DFT results

Crystal & Space group & System & Theory & Remark & Result \\
\hline
monoclinic Sr3Pd8Au & #12 & neutral Pd monovacancy (V_Pd) (6-fold site), periodic cell with 36 atoms & HSE06 & - & density of states within about 0.4 eV of the Fermi level 0.355 states/eV per atom \\
rock-salt chromium nitride & #225 & - & LDA & not the ground state & density of states within about 0.4 eV of the Fermi level 1.095 states/eV per atom; spin polarisation near the Fermi level 48.35 % \\
hexagonal TiTaAlC & #187 & - & r²SCAN+D3(BJ)+SOC & - & density of states within about 0.4 eV of the Fermi level 0.320 states/eV per atom \\
rhombohedral Au2Cu3InSn6 & #148 & - & r²SCAN+SOC & - & density of states within about 0.4 eV of the Fermi level 0.366 states/eV per atom \\
Y3SeS2 & P-3m1 & neutral N interstitial, 24-atom cell & HSE12 & - & density of states within about 0.4 eV of the Fermi level 0.320 states/eV per atom \\
monoclinic Hf3Zr14WP18 & #5 & - & r²SCAN+SOC & - & density of states within about 0.4 eV of the Fermi level 0.498 states/eV per atom \\
trigonal HfNbSn2S8 & #156 & Te-on-S substitution (Te_S) (site 7 of 8), 1 out of 24 & r2SCAN & doubtful: the cells may differ in a second way, such as a distortion that only some of them made, so their differences needn't come from the stated change & density of states within about 0.4 eV of the Fermi level 0.204 states/eV per atom \\
RuCoGaSi & F-43m & - & LDA & - & density of states within about 0.4 eV of the Fermi level 0.455 states/eV per atom \\
hexagonal MgScAu & #189 & Ag-on-Au substitution (Ag_Au) (next to 3 Mg and 6 Sc), 1 out of 9 & r2SCAN & - & density of states within about 0.4 eV of the Fermi level 0.773 states/eV per atom \\
HfNiP & Pnma & - & HSE06 & - & density of states within about 0.4 eV of the Fermi level 0.333 states/eV per atom \\
FePdSb4 & P21/c & - & HSE06 & - & density of states within about 0.4 eV of the Fermi level 0.298 states/eV per atom \\
cubic ScNi4Au & #216 & - & r²SCAN+rVV10 & - & density of states within about 0.4 eV of the Fermi level 0.973 states/eV per atom \\
D022 vanadium trialuminide & - & - & MS-PBEl & doubtful: the average over energy may be far from the value at the Fermi level itself, and can even change the other way & density of states within about 0.4 eV of the Fermi level 0.258 states/eV per atom \\
tetragonal Ru7CuAl6 & #123 & Ge-on-Al substitution (Ge_Al) (site 2 of 3), 8.33% Ge doping & r2SCAN & - & density of states within about 0.4 eV of the Fermi level 0.811 states/eV per atom \\
trigonal Ti6CoSe2 & #157 & - & r²SCAN+rVV10 & - & density of states within about 0.4 eV of the Fermi level 0.709 states/eV per atom \\
cubic ScVF6 & #225 & neutral vanadium-on-Sc antisite defect, periodic cell with 32 atoms & r²SCAN+rVV10 & doubtful: the cells may be in different spin or electronic states, so their differences needn't come from the stated change & density of states within about 0.4 eV of the Fermi level 0.433 states/eV per atom \\
trigonal silver indium selenide (AgInSe2) & #156 & Te-on-Se substitution (Te_Se) (next to 3 Ag and 1 In), 1 out of 18 & r2SCAN & - & density of states within about 0.4 eV of the Fermi level 0.175 states/eV per atom \\
monoclinic AgCu2O4 & #15 & F-on-O substitution (F_O), 1 out of 16 & HISS & - & density of states within about 0.4 eV of the Fermi level 0.174 states/eV per atom \\
LaCu2Au & Cmcm & - & LDA & - & density of states within about 0.4 eV of the Fermi level 0.546 states/eV per atom \\
orthorhombic ScPdCu & #63 & neutral Sc-on-Cu antisite defect (Sc_Cu), periodic cell with 36 atoms & PBEsol & - & density of states within about 0.4 eV of the Fermi level 0.622 states/eV per atom \\
D022 niobium trialuminide & #139 & - & r2SCAN & - & density of states within about 0.4 eV of the Fermi level 0.157 states/eV per atom \\
WMoAl10 & P312 & - & BEEF-vdW & - & density of states within about 0.4 eV of the Fermi level 0.190 states/eV per atom \\
tetragonal Fe4TiSi3 & #123 & Ge-on-Si substitution (Ge_Si) (site 3 of 3), 1 out of 12 & PBEsol & - & density of states within about 0.4 eV of the Fermi level 0.416 states/eV per atom \\
cubic Ta7Nb9 & #221 & - & HISS & - & density of states within about 0.4 eV of the Fermi level 1.128 states/eV per atom \\